Calculated properties

Calculations on PuK2I4Cl2 (space group C2/m, no. 12) with r2SCAN+U yield a normalized first moment of the occupied I 5p projected density of states about the VBM of -1.23 eV, a number of electrons in occupied 3p states per Cl atom of 5.4 and a normalized first moment of the occupied Cl 3p projected density of states about the VBM of -2.44 eV.